formula, system, method, remark, result
α-cristobalite SiO2(101) surface with 4.9 single silanol groups per nm², "Hf atom (in Br3Hf; bonded to 3 Br, and to 2 O of the surface) of the adsorbed product of the step O-H* + HfBr4 → O-HfBr3* + HBr, surface concentration Γ = 0.61 nm⁻²", r2SCAN ΔSCF on r2SCAN+rVV10 geometries, "its lab check passed, but had no case like this; its calibration, in a metal, may not carry over; the product may have lower forms; less sure for a transition metal in a compound", "core-level Hf 4f7/2 binding energy (from the vacuum level of the adsorbate-free surface, calibrated to one measured line) 23.10 eV"
gaseous tetraethoxohafnium (Hf(OEt)4), "Hf atom (bonded to 4 O), isolated molecule", r2SCAN ΔSCF on r2SCAN+rVV10 geometries, "its lab check passed, but lacked some of these elements; its calibration, in a metal, may not carry over; less sure for a transition metal in a compound", "core-level Hf 4f7/2 binding energy (from the vacuum level, calibrated to one measured line) 21.35 eV"
"dimerized Si(100) (2×1) with a monolayer of H, one on each dimer atom", "Hf atom (in C3H9HfO3; bonded to 3 O, and to Si of the surface) of the adsorbed product of the step Si-H* + Hf(OMe)4 → Si-Hf(OMe)3* + MeOH, surface concentration Γ = 0.85 nm⁻²", PBEsol ΔSCF on r2SCAN+rVV10 geometries, "its lab check passed, but had no case like this; its calibration, in a metal, may not carry over; the product may have lower forms; less sure, as electrons probably drifted into a level that the hole pulls down; less sure for a transition metal in a compound", "core-level Hf 4f7/2 binding energy (from the vacuum level of the adsorbate-free surface, calibrated to one measured line) 20.56 eV"
fluorinated (-111) face of monoclinic-phase HfO2 carrying 18.3 fluorine atoms per square nanometer, "surface Hf atom (bonded to 4 F and 4 O; 2.2 Å below the adsorbate-free surface's top heavy atom) beside intact adsorbed Mo(CO)6, surface concentration Γ = 0.76 nm⁻²", HSE06 ΔSCF on r2SCAN+rVV10 geometries, "its lab check passed, but had no case like this; the surface is metastable, as it has a lower form; its calibration, in a metal, may not carry over; a bond of the surface opens; less sure, as electrons probably drifted into a level that the hole pulls down; less sure for a transition metal in a compound", "core-level Hf 4f7/2 binding energy (from the vacuum level of the adsorbate-free surface, calibrated to one measured line) 24.88 eV"